First-principles data

With WC, we obtain for Ti₂CN in P3̄m1, no. 164 (P-3m1 order with 100% unlike pairs) (remark: doubtful: it includes the strain energy of another functional's geometry) an energy measured from that of the P3̄m1 ordering with an unlike-pair fraction of 33% of 13.70 meV per atom.